Computed values

GGA-PBEsol gives lithium tungsten oxide(IV) a formation energy from the elements of -2.27 eV/atom. Measurements on Li2WO4 (trigonal, R-3) find a formation enthalpy of -1604 kJ/mol.
GGA-PBE predicts that DyMg7 (#166) (no spin) has a formation energy from the elements of -0.02 eV/atom.
r²SCAN+rVV10 gives NTe2Th (#63) a formation energy from the elements of -1.23 eV/atom.
GGA-PBE predicts that barium gadolinium tantalate (#87) has a formation energy from the elements of -3.13 eV/atom.
r²SCAN gives Bi2Ce6Co (#14) a formation energy from the elements of -0.49 eV/atom.
r²SCAN gives F6HgZn2 (#58) a formation energy from the elements of -2.22 eV/atom.
r²SCAN predicts that Bi2Cl13Mn2Tl3 (#1) has a formation energy from the elements of -1.30 eV/atom.
GGA-PBEsol predicts that CrMn2GaB4 (Pmmm) has a formation energy from the elements of -0.39 eV/atom.
r²SCAN gives CeHSc2Si2 (#139) a formation energy from the elements of -0.74 eV/atom.
GGA-PBE gives vanadium borate (#15) a formation energy from the elements of -2.24 eV/atom.
r²SCAN predicts that Ir3Si (#140) has a formation energy from the elements of -0.40 eV/atom. As measured, it has a formation enthalpy of -36.7 kcal/mol (298 K).
r²SCAN gives Ag2Al3PdY3 (#189) a formation energy from the elements of -0.61 eV/atom.
r²SCAN+U gives BrIV (#109) a formation energy from the elements of -0.97 eV/atom.
r²SCAN+D3 predicts that GdIS (#14) has a formation energy from the elements of -2.03 eV/atom.
GGA-PBE predicts that In2Ir (#70) has a formation energy from the elements of -0.15 eV/atom.
r²SCAN gives LaNi3 (#166) a formation energy from the elements of -0.26 eV/atom. As measured, it has a formation enthalpy of -84.1 kJ/mol.
r²SCAN gives BeLiRh (#129) a formation energy from the elements of -0.33 eV/atom.
r²SCAN predicts that perovskite CaO3Tc has a formation energy from the elements of -2.43 eV/atom.
GGA-PBE gives ScW2 (Fd-3m) a formation energy from the elements of 0.05 eV/atom.
r²SCAN gives F7Tl3Zn2 (#139) a formation energy from the elements of -2.28 eV/atom.
r²SCAN+rVV10 gives YbBrCl (Pnma) a formation energy from the elements of -2.44 eV/atom.
r²SCAN+U gives F4MnNi (#65) a formation energy from the elements of -2.62 eV/atom.
r²SCAN gives C4UW4 (#87) a formation energy from the elements of -0.16 eV/atom.
r²SCAN+rVV10 gives PtPoO4 (P21/c) a formation energy from the elements of -0.90 eV/atom.
r²SCAN predicts that CuGd3O6 (#36) has a formation energy from the elements of -2.91 eV/atom.
GGA-PBE predicts that Cs4I2O9 (P-6m2) (no spin) has a formation energy from the elements of -0.96 eV/atom.
r²SCAN gives Ba3W2O9 (P-3m1) a formation energy from the elements of -2.87 eV/atom.
r²SCAN+U predicts that Br3KV (#194) has a formation energy from the elements of -1.51 eV/atom.
r²SCAN+rVV10 gives Cd2KMg2P3 (#166) a formation energy from the elements of -0.52 eV/atom.
r²SCAN gives BN2Na3 (#136) a formation energy from the elements of -0.62 eV/atom.
r²SCAN predicts that CaCoO2 (#227) has a formation energy from the elements of -2.08 eV/atom.
r²SCAN gives Ag4GdLi5 (#12) a formation energy from the elements of -0.14 eV/atom.